Computed values

According to RPBE ΔSCF on r2SCAN+rVV10 geometries, a surface Ru atom (bonded to H, 6 Al and 4 Ru, and to C of the adsorbate; 0.2 Å above the adsorbate-free surface's top heavy atom; one of 2 alike) beside reacted CoCp2 (split into C10H8Co (on Ru) and 2 × H (on Ru)) on bare RuAl(110) (coverage 1.00 per nm²) (remark: its lab check passed, but had no case like this; other products may be lower) has a Ru 3d5/2 binding energy shift relative to the substrate peak of 0.42 eV.